GW (G₀W₀@PBEsol) gives BaTiO2S (Pm) (uniaxial [010] strain of -0.8%) a calculated bandgap of 3.44 eV.